First-principles data

According to DFT (r2SCAN), Ba2CdSeO6(311) (Fm-3m, no. 225) has a valence band maximum below the vacuum level of 5.3 eV.
According to DFT (r2SCAN), the (100) surface of Ba3V4O13 (C2/c) has a valence band maximum below the vacuum level of 6.0 eV.
At the DFT (r2SCAN) level, Li3AlAs2(221) (Cmce, no. 64) shows a valence band maximum below the vacuum level of 4.1 eV.
At the r2SCAN+rVV10 level, Li3BiZn2O6(2-1-14) (P3112, no. 151) shows a valence band maximum below the vacuum level of 5.7 eV.
At the DFT (r2SCAN) level, trisodium orthovanadate(101) (P-1, no. 2) shows a valence band maximum below the vacuum level of 5.2 eV.
At the DFT (r2SCAN) level, KCuHfSe3(001) (P21/m, no. 11) shows a valence band maximum below the vacuum level of 4.8 eV.
According to r2SCAN+rVV10, CsPd2S3(0001) (R-3m, no. 166) has a valence band maximum below the vacuum level of 3.3 eV.
At the DFT (r2SCAN) level, YWO4(11-1) (P2/c, no. 13) shows a valence band maximum below the vacuum level of 4.0 eV.